{"compound": "BiTeI", "space_group": "P3m1", "system": "r2SCAN+rVV10 optimized structure", "method": "r2SCAN meta-GGA", "remark": "of the electrons alone, at long wavelengths", "refractive index n": 3.24, "refractive index anisotropy (Δn)": 0.767}